Computed values

m-HfO₂, Sn_{Hf}-C_{O} complex, on O bonded to 3 Hf at 2.08 Å on average, magnetization 1 μB per cell at charge +3 and 0 μB per cell at charge +2 by DD-r2SCAN (remark: it has rearranged away from the named sites; one charge is never the lowest (negative U); such values missed their lab check) => relaxation energy (charge +3, from the geometry of charge +2) 1.25 eV, Huang Rhys factor (charge +3, from the geometry of charge +2) 31, effective phonon energy (charge +3, along the +3/+2 configuration coordinate) 35 meV, relaxation energy (charge +2, from the geometry of charge +3) 1.49 eV, Huang Rhys factor (charge +2, from the geometry of charge +3) 33, effective phonon energy (charge +2, along the +3/+2 configuration coordinate) 41 meV
reaction Ni(acac)2(g) + Si2H6(g) → Ni(s) + 2 SiH3OC(CH3)(CHC(CH3)(O))(g), acac: acetylacetonate by CCSD(T) with measured sublimation enthalpies => reaction enthalpy at 298 K -0.84 eV
amorphous indium gallium oxide with an atomic In:Ga ratio of 1:2, O atom (bonded to 2 In and 1 Ga; 3.54 Å from the defect) at interstitial H (charge -1; as H on metal; nearest metals In at 1.9 Å, In at 2.0 Å, Ga at 3.2 Å, Ga at 3.2 Å and In at 3.5 Å) by DFT-r2SCAN (remark: such values missed their lab check; a learned potential made the glass; usually not the lowest form at this charge; includes a lasting rearrangement of the glass) => quadrupole coupling C_Q of ¹⁷O 5.07 MHz, field-gradient asymmetry η 0.27
amorphous In-Ga oxide (In:Ga = 1:1), O atom (bonded to 2 In and 1 Ga; 3.64 Å from the defect) at an O vacancy with one H 3.2 Å away (charge -1; as H on metal; the missing O was bonded to 3 In and 1 Ga; the metals nearest to the vacant site are Ga at 1.7 Å, In at 1.8 Å, In at 2.5 Å, Ga at 3.6 Å and Ga at 3.7 Å) by HSE06 on r2SCAN geometries (remark: such values missed their lab check; a learned potential made the glass; metals trap two of the electrons, and in HSE06 such forms are almost never as stable as charge +1) => quadrupole coupling C_Q of ¹⁷O 5.40 MHz